Computed values

Within DFT-r2SCAN, the point defect Hfᵢ⁰ in AlC₃Hf₄ in P6₃/mmc, #194 (supercell size: 48 atoms) is found to have a density of states within about 0.4 eV of the Fermi energy of 0.215 states/eV per atom. Within DFT (LDA), Ge₃Zr₅ in Fmmm, #69 is found to have a density of states within about 0.4 eV of the Fermi energy of 0.934 states/eV per atom. Within DFT-HSE06, the point defect Fe_Cu (9-fold site) in Cu₄Sc₃Sn₂ in P31m, #157 (1 of 12 replaced) is found to have a density of states within about 0.4 eV of the Fermi energy of 0.438 states/eV per atom, a spin polarisation of the electronic states near the Fermi level of -0.05 %, a total spin magnetic moment of the cell of 2.63 Bohr magnetons and a largest local spin magnetic moment μ_spin of 2.988 Bohr magnetons. Within LAK, a neutral Pd vacancy in LiPd2 in Fd-3m (24-atom cell) is found to have a density of states within about 0.4 eV of the Fermi energy of 0.540 states/eV per atom.